compound  system  theory  remark  result
hydroxylated (0001) surface of α-Al<sub>2</sub>O<sub>3</sub> with a bridging OH density of 15.3 nm⁻²  Al atom (in C4H13AlNO; bonded to H, O and N, and to 3 O of the surface) of the adsorbed product of the step O-AlH2(NEtMe2)* + H2O → O-AlH(OH)(NEtMe2)* + H2 (earlier: AlH3(NEtMe2) binds at O-H and loses H as H2), adsorbate coverage of 0.73 per nm²  PBEsol ΔSCF on r2SCAN+rVV10 geometries  its lab check passed, but had no case like this; its calibration, in a metal, may not carry over; the product may have lower forms  binding energy E<sub>b</sub> of the aluminum 2p3/2 level with respect to the vacuum level of the surface without adsorbates (calibrated to one measured line) 77.17 eV
pristine Al(111)  surface Al atom (bonded to 6 Al, and to Cl of the adsorbate; 0.4 Å above the adsorbate-free surface's top heavy atom) beside reacted SiHCl3 (split into Cl2HSi (on Al) and Cl (on Al)), adsorbate coverage of 0.91 per nm²  r2SCAN ΔSCF on r2SCAN+rVV10 geometries  its lab check passed, but had no case like this; other products may be lower  binding energy of the Al 2p3/2 photoemission line (zero at the Fermi level, calibrated using one measured line) 73.03 eV; binding energy offset of the aluminum 2p3/2 photoemission peak from the substrate's own peak 0.38 eV; initial-state component of the Al 2p3/2 binding energy shift with respect to the substrate line 0.31 eV; Al 2p3/2 XPS shift due to final-state effects, measured from the substrate's own peak 0.07 eV
AlN(0001) with a 3:4 ratio of adsorbed F to top-layer Al  surface Al atom (bonded to 3 N and F; 1.8 Å below the adsorbate-free surface's top heavy atom) beside intact adsorbed BCl3, adsorbate coverage of 1.00 per nm²  r2SCAN ΔSCF on r2SCAN+rVV10 geometries  its lab check passed, but had no case like this; the slab has an unscreened polarization field; the slab's own field lowers the top's lines by roughly 0.55 eV against the substrate's; its calibration, in a metal, may not carry over; a bond of the surface opens  binding energy E<sub>b</sub> of the aluminum 2p3/2 level with respect to the vacuum level of the surface without adsorbates (calibrated to one measured line) 80.95 eV